Formula, System, Functional, Remark, ⁶⁷Zn quadrupole coupling C_Q (eQV_zz/h) [MHz]
amorphous InGaZnO₄, "Zn atom (bonded to 5 O; to 4 O without the defect; 2.60 Å from the defect) at an O vacancy holding one H (charge +1; as H on metal; the missing O was bonded to 1 In, 1 Ga and 2 Zn; nearest metals Ga at 1.9 Å, In at 2.3 Å, Zn at 2.6 Å, Zn at 3.1 Å and In at 3.6 Å)", HSE06 on r²SCAN geometries, "such values missed their lab check; a learned potential made the glass; includes a lasting rearrangement of the glass; the sign means little, as η is near 1", -30.9